Ag_4/CH3–Si(111) (one CH3 on each top-layer Si atom), most favorable adsorption geometry found, cluster unreacted with the surface | r²SCAN+rVV10 (remark: this method missed its lab check) | binding energy per atom against isolated adatoms (positive if bound) 1.20 eV | energy to detach one atom as an isolated adatom 2.02 eV | energy per atom relative to the bulk metal 1.72 eV | binding energy per atom against free atoms (positive if bound) 1.45 eV | energy to split into adsorbed clusters of 2 and 2 atoms 1.32 eV
2-atom indium nucleus on the clean TiN(100) surface, most favorable adsorption geometry found, cluster unreacted with the surface | RPBE (remark: the same calculation in r2SCAN+rVV10 missed its lab check) | binding energy per atom against isolated adatoms (positive if bound) 0.36 eV | energy to detach one atom as an isolated adatom 0.71 eV | binding energy per atom against free atoms (positive if bound) 1.48 eV
Sn_2 on Ru(0001)-(2×2)-O (0.25 ML, hcp sites), most favorable adsorption geometry found, cluster unreacted with the surface | GGA-PBEsol (remark: the same calculation in r2SCAN+rVV10 missed its lab check) | binding energy per atom against isolated adatoms (positive if bound) -0.01 eV | energy to detach one atom as an isolated adatom -0.03 eV
Cu3 cluster on defective freestanding 1L-MoS2, with 1 of every 16 top-face S atoms missing, most favorable adsorption geometry found, cluster unreacted with the surface | rev-vdW-DF2 (remark: the same calculation in r2SCAN+rVV10 missed its lab check; each separated part has a vacancy of its own) | binding energy per atom against isolated adatoms (positive if bound) -0.31 eV | energy to detach one atom as an isolated adatom 0.07 eV
Mo_5 cluster on the clean α-Al2O3(0001) surface, most favorable adsorption geometry found, cluster unreacted with the surface | r²SCAN+rVV10 (remark: this method missed its lab check) | binding energy per atom against isolated adatoms (positive if bound) 2.24 eV | energy to detach one atom as an isolated adatom 2.97 eV | energy per atom relative to the bulk metal 2.47 eV | binding energy per atom against free atoms (positive if bound) 3.52 eV | energy to split into adsorbed clusters of 3 and 2 atoms 3.20 eV
Ru_2 cluster on monolayer WS2, most favorable adsorption geometry found, cluster unreacted with the surface | HSE06+D3(BJ)//r²SCAN+rVV10 (remark: the same calculation in r2SCAN+rVV10 missed its lab check; rests on an intact structure that is metastable against reacting with the surface) | binding energy per atom against isolated adatoms (positive if bound) 0.21 eV | energy to detach one atom as an isolated adatom 0.42 eV | binding energy per atom against free atoms (positive if bound) 2.66 eV
supported Mn cluster of 2 atoms on α-SiO2(101) (cristobalite) with 4.9 single SiOH/nm², most favorable adsorption geometry found, cluster unreacted with the surface | r²SCAN+rVV10 (remark: this method missed its lab check) | binding energy per atom against isolated adatoms (positive if bound) 0.27 eV | energy to detach one atom as an isolated adatom 0.55 eV | binding energy per atom against free atoms (positive if bound) 0.71 eV